According to DFT (PBEsol), perovskite SrTiO3 with 6 Zr for Ti in 8 formula units (one quasi-random cell, stress-free, space group P21, pseudocubic axes a ≤ b ≤ c) (remark: the same calculation in r2SCAN+rVV10 missed its lab check; the cell is polar, so this may be a frozen ferroelectric's response; omits the quantum motion that keeps real SrTiO3 non-polar) has a polar soft-mode frequency ωSM along a of 101 cm-1, a soft-mode frequency (E ∥ b) of 118 cm-1, a soft-mode frequency along the c axis of 81 cm-1, a soft-mode share of the a-axis lattice permittivity of 0.15, a fractional soft-mode contribution to ε_ion along b of 0.12 and a relative weight of the soft mode in the phonon part of the permittivity (E ∥ c) of 0.11.
According to r²SCAN-D4//ωB97X-D3(BJ), the gas-phase ion-pair formation e⁻ + AlCl2(StBu) → AlCl(StBu)⁺ (rearranged) + Cl⁻ + e⁻ (remark: not checked against measurements) has a minimum energy thermochemically required for the reaction at 0 K of 8.01 eV.
At the rev-vdW-DF2//r²SCAN+rVV10 level, the reaction HfCp(NMe2)3 → C11H22HfN3* + H* (by C-H scission; HfCp(NMe2)3 = (cyclopentadienyl)tris(dimethylamido)hafnium) at a full inhibitor layer of methanethiol (bound by MeSH → CH3S* + ½ H2; 6.1 per nm²), less one molecule per cell, on bare Cu(111) (1.48 nm² cell) (remark: not checked against measurements; a product has no bond to the surface, and might desorb; the inhibitors move aside, over an unknown barrier) shows a reaction energy to the adsorbed products, relative to the separated reactants of 0.14 eV.
At the r²SCAN+rVV10 level, Al_Ga in free-standing monolayer GaS (remark: a lower bound, as the guest's own compounds aren't counted; not checked against measurements) shows an E^f(q = 0) at the Ga-rich limit, Al chemical potential set by bulk fcc Al of -0.56 eV and an E^f(q = 0) at the S-rich limit, Al chemical potential set by bulk fcc Al of -2.02 eV.
According to PBEsol on r²SCAN geometries, substitutional Sc on the Ru sublattice at an anti-phase boundary on (110) in ruthenium aluminide (RuAl) (Pm-3m) (R = 1/2[1-11], after in-plane sliding away from the ideal structure) (remark: not checked against measurements) has a segregation energy at the site closest to the fault plane (negative = bound) of 0.055 eV and an E_seg at the most stable site near the fault, negative for binding of -0.034 eV.
At the CCSD(T)//ωB97X-D3(BJ) level, the gas-phase dissociative electron attachment e⁻ + SnOF → SnF + O⁻ (remark: not checked against measurements) shows a minimum energy thermochemically required for the reaction at 0 K of 2.01 eV.
At the transition-state theory on rev-vdW-DF2//r²SCAN+rVV10 level, the reaction O-H* + Ru(EtCp)(dmpd) → O-Ru(EtCp)* + Hdmpd (Ru(EtCp)(dmpd) = (2,4-dimethylpentadienyl)(ethylcyclopentadienyl)ruthenium) on a-Ta2O5 (4.7 OH/nm²) (A = 1.27 nm², P = 10 Pa) (remark: this method missed its lab check on sticking probabilities; a lower path may exist; one patch of a glass that a learned potential made; the product can fall back, so it assumes a further step that takes 1 s; the saddle may be that of another motion; the slab has a lower form; with estimated vibrations) shows a log₁₀ of the net reaction rate per surface site (s⁻¹) at 150 °C, side reactions ignored of -7.1, a log₁₀ of the net reaction rate per surface site (s⁻¹) at 250 °C, side reactions ignored of -5.7, a log₁₀ of the net reaction rate per surface site (s⁻¹) at 350 °C, side reactions ignored of -4.0 and a log₁₀ of the net reaction rate per surface site (s⁻¹) at 450 °C, side reactions ignored of -2.8.
At the r²SCAN+rVV10 level, the reaction Ti-O + H2O → Ti-OH + H-O of one molecule with one Ti-O bond in amorphous TiSi2O6 (at one 1.79 Å bond picked as typical, with the attacked Ti bonded to 4 O, and the leaving O to 1 Si and 1 Ti at an angle of 165° to the bond, with the molecule beside it, before it reacts) (remark: a learned potential made the glass; other bonds change too) shows an interatomic distance from the attacked Ti center to the leaving-group O of 1.81 Å, an internuclear distance r between the attacked titanium and the oxygen of the attacking molecule of 2.20 Å, a distance of the transferred hydrogen atom from the molecule's oxygen atom of 0.98 Å and a distance between the leaving-group oxygen and the transferring hydrogen of 2.70 Å.